Crystal; Symmetry; Case; Functional; Remark; Result
AlSc2YN4; No. 66; -; PET-OMAD-S+D3(BJ) (machine-learned potential); -; formation energy from the elements -1.8 eV/atom
thallium hexachlorostannate; No. 225; -; r²SCAN; without LO-TO splitting; ω_max(Γ) 313 1/cm
molybdenum(III) chloride; -; two-dimensional crystal, biaxial in-plane strain ε = +2.4%; HSE06@PBE; doubtful; ionisation energy 5.4 eV
NiTi2Si6; No. 71; -; SevenNet-l3i5 (machine-learned potential); "doubtful: it relaxed to a cell whose proportions differ from the given one's by over 8%; without LO-TO splitting"; ω_max(Γ) 435 1/cm
BST 50/50; No. 8; +1.5% isotropic strain within the (001) plane; rigid-ion Morse (force field); doubtful; volume 13 A^3/atom
ScTlS2; No. 194; -; PBEsol; -; volume 22 A^3/atom
BiSb5Te9; -; two-dimensional crystal, uniaxial strain εyy = +1%, y in-plane and ⊥ shortest lattice vector; PBE; -; average electron effective mass 0.09 m0
Mn2YbSb2; No. 164; under biaxial strain of -3% in the (0001) plane, other dimensions fixed; PBEsol; doubtful; density of states N(E) averaged over approximately EF ± 0.2 eV 0.415 states/eV per atom
Mo2NbTaS8; No. 44; under biaxial strain of +2% in the (010) plane, other dimensions fixed; PBE+D3(BJ); -; "energy relative to the unstrained structure 10.96 meV atom⁻¹; mean in-plane stress (negative in compression) 4.964 GPa"
NiCoSi4; No. 12; +2.25% [010]/[001] shear strain; GFN1-xTB (tight binding); -; "energy relative to the unstrained structure 0.449 meV atom⁻¹; shear stress τ 0.726 GPa"
NaSnP; P63mc; +2% biaxial strain in the (10-10) plane; PBE; -; "energy relative to the unstrained structure 4.020 meV atom⁻¹; mean in-plane stress (negative in compression) 1.181 GPa"
Cu2SnSiO4; Cm; -; rev-vdW-DF2; -; "ρ 4.598 g cm⁻³; average distance from each atom to its closest neighbor 1.896 Å; length of lattice vector a 5.477 Å; lattice parameter b 5.391 Å; c lattice constant 8.264 Å; β angle of the conventional unit cell 90.09 °"
SnSi; No. 51; -; GFN1-xTB (tight binding); -; volume 27 A^3/atom
ZrWS4; Pc; -; r²SCAN; -; "ρ 5.777 g cm⁻³; average distance from each atom to its closest neighbor 2.433 Å; length of lattice vector a 6.095 Å; lattice parameter b 6.070 Å; c lattice constant 6.381 Å; β angle of the conventional unit cell 100.9 °"
antimony(III) iodide; -; two-dimensional crystal; PBEsol; -; average electron effective mass 0.48 m0
Pd2Pt2Co3; No. 139; -; PET-OMat-S (machine-learned potential); -; "polycrystalline shear modulus in the Voigt-Reuss-Hill approximation 75.03 GPa; Young's modulus E in the Hill approximation 199.1 GPa; c11 333.9 GPa; c12 101.6 GPa; c13 156.4 GPa; c33 237.0 GPa"